Calculated properties

Compound, Space group, Case, Theory, Remark, Result
trigonal In5GaP5As, P3m1, -, GFN1-xTB (tight binding), -, lowest optical phonon at the zone centre (negative if imaginary) 24.02 cm⁻¹
hexagonal YHBrI, P63mc, -2% uniaxial strain parallel to [0001], HSE06+D3, without LO-TO splitting, highest zone-center phonon 1018 cm⁻¹